Computed values

Co2O3 (cobalt(III) oxide) in Pbcn, no. 60
functional: r2SCAN+U
average volume per atom: 8.2 Å3/atom

Ni2RhTiO6 in R3, no. 146
functional: r²SCAN
enthalpy of formation: -1.72 eV atom⁻¹

Tm3AuN in Cmcm, no. 63
functional: r²SCAN
crystallographic density Dx: 11.88 g/cc
N(EF): 0.601 per eV per atom

Ce2ScCo6 in P-3m1, no. 164, nonmagnetic calculation
functional: GGA-PBE
compression modulus: 146 GPa

NiIr in P4/mmm, no. 123
functional: r²SCAN
compression modulus: 303 GPa

WMoC in Pmn21, no. 31
functional: r²SCAN
magnetic moment: 0.00 μB/atom

Tm2CuO4 in Cmce, no. 64
functional: r²SCAN
remark: 4f moments left out
largest atom-resolved magnetic moment: 0.50 μB
Js: 0.00 T
FM stabilisation energy against the most favourable competing order: -105 meV per magnetic atom

HoAl4 in Imma, no. 74
functional: GGA-PBE
remark: 4f moments left out
magnetic moment: 0.00 μB/atom